Formula & System & Theory & Remark & Result \\
\hline
SiMe2Cl2 adsorbed on bare Ru(0001) & adsorbed as the whole molecule, 0.99 per square nanometre & vdW-DF2 & the same calculation in r2SCAN+rVV10 missed its lab check; at best metastable, as a reacted form is lower in r2SCAN+rVV10 & adsorption energy, negative when adsorption is favourable -0.45 eV \\
electron-attachment-induced cleavage of vapor-phase ZrCl$_2$(NH$_2$) into neutral ZrCl(NH$_2$) and the atomic chlorine anion & - & PBE0-D3(BJ)//ωB97X-D3(BJ) & not checked against measurements; a ground state's spin is unsure & thermochemical threshold at 0 K 1.85 eV \\